DFT results

When CdS (P6$_3$mc) (with the lattice vectors of CdSe) is calculated with DFT-PBE, the softest optical mode frequency at q = 0 (negative if unstable) is 49.53 cm⁻¹.

When BaCa$_2$PbO (P4/mmm) ((100) biaxial strain, ε = +0.5%) is calculated with DFT-PBE, the softest optical mode frequency at q = 0 (negative if unstable) is 40.42 cm⁻¹.

When HgCdS$_2$ (P4/mmm) is calculated with PET-MAD-S 1.6 (machine-learned potential), the softest optical mode frequency at q = 0 (negative if unstable) is 52.95 cm⁻¹.

When rock-salt AgCl (Fm-3m) ((110) biaxial strain, ε = +3%) is calculated with DFT-PBEsol, the softest optical mode frequency at q = 0 (negative if unstable) is 73.44 cm⁻¹, the mean electronic dielectric constant ε$_∞$ is 5.431 and the long-wavelength index of refraction (isotropic average) is 2.330. In the lab, unstrained AgCl (Fm-3m) shows an electronic permittivity of 3.92 (298 K) and a refractive index of 2.0638 (at 600 nm, 297.05 K).